Computed values

Compound & Space group & Case & Method & Result \\
\hline
ZnGeAs2 & #112 & (116) face & r2SCAN+rVV10 & surface energy γ 0.88 J/m^2 \\
Pt3In2Se2 & R-3m & - & r2SCAN & bulk modulus K 83 GPa \\
PbBiTeI3 & P-4m2 & (112) surface & r2SCAN+rVV10 & surface energy γ 0.26 J/m^2 \\
Bi2O4F & C2/c & - & r2SCAN+rVV10, for the best-conducting or the mean polarisation & lowest plasmon resonance energy (max-conductivity or avg. polarization) 1.40 eV \\
CdZn2Ge3As2P4 & #122 & - & r2SCAN & bulk modulus K 76 GPa \\
LiMgAlF6 & #150 & - & r2SCAN & bulk modulus K 86 GPa \\
RbNaMgBr2Cl2 & #26 & - & r2SCAN & magnetic moment 0.00 μB per atom \\
GaAl(BO3)2 & P2/c & - & r2SCAN & crystallographic density Dx 4.32 g cm⁻³; E_coh 6.23 eV atom⁻¹ \\